According to LAK ΔSCF on r²SCAN geometries, the nearest metal to an H on metal at an O vacancy holding one H (charge -1; with two electrons trapped on metals) in amorphous In-Ga-Zn oxide (In:Ga:Zn = 1:1:2) (remark: not checked against measurements; a learned potential made the glass; some sites may ionize in a larger cell; some sites include a lasting rearrangement of the glass; most sites are probably less stable than at charge +1) has a 1σ width of the Zn 2p core-level shift (CLS) distribution for the 18 sites where that species is Zn of 0.34 eV.
At the r²SCAN ΔSCF level, the nearest metal to an H on metal at an O vacancy holding one H (charge +1) in amorphous oxide of In and Zn in the atomic ratio 2:1 (remark: not checked against measurements; a learned potential made the glass; some sites include a lasting rearrangement of the glass) shows a 1σ width of the Zn 2p core-level shift (CLS) distribution for the 7 sites where that species is Zn of 0.26 eV.
According to HSE06 ΔSCF on r²SCAN geometries, the nearest metal to an H on metal at an O vacancy holding one H (charge -1; with two electrons trapped on metals) in a-InGaZnO4 (cooling rate 270 K/ps) (remark: not checked against measurements; a learned potential made the glass; most sites may ionize in a larger cell; most sites include a lasting rearrangement of the glass; most sites are probably less stable than at charge +1) has a 1σ width of the Zn 2p core-level shift (CLS) distribution for the 9 sites where that species is Zn of 0.21 eV.